Computed values

Task: estimate the GGA-PBEsol result for neutral V(Ga) (site 3 of 3) in indium gallium phosphide InGa₅P₆ (P2) (24-atom cell, from the pure elements).
Answer: E_form 4.02 eV

Task: estimate the GGA-PBEsol result for neutral Co(Mn) in Ti₂MnIr₂CoAl₂ (P4̄m2) (32-atom cell, from the pure elements).
Answer: E_form -0.44 eV

Q: What does GGA-PBEsol give for neutral Sb(Te) (site 1 of 2) in Y₆Si₂SbTe₃ (P1̄) (36-atom cell)?
A: The density of states within about 0.4 eV of the Fermi energy is 0.218 states/eV per atom.

Task: estimate the r²SCAN result for neutral V(Ca) in calcium zinc aluminum silicide CaZn₂AlSi (I4̄m2) (25-atom cell).
Answer: average outward displacement of the defect's nearest neighbors -0.028 angstrom and largest host-atom relaxation distance 0.099 angstrom